{"compound": "ordered W0.4Mo0.6N", "space_group": "P-6m2", "system": "uniaxially strained by +2.4% along [0001]", "method": "PBE", "lattice constant a [Å]": 2.854, "c [Å]": 14.74, "ρ_calc [g/cm^3]": 11.58, "average nearest-neighbor distance ⟨d_NN⟩ [Å]": 2.188, "shortest center-to-vertex distance in the N coordination polyhedron [Å]": 2.164, "distance from N to its farthest first-shell neighbor [Å]": 2.274}
{"compound": "Bi3Sb", "space_group": "Pm", "method": "PBEsol", "lattice constant a [Å]": 4.642, "b [Å]": 4.476, "c [Å]": 6.459, "ρ_calc [g/cm^3]": 9.276, "average nearest-neighbor distance ⟨d_NN⟩ [Å]": 3.018, "conventional unit-cell parameter β [°]": 93.05}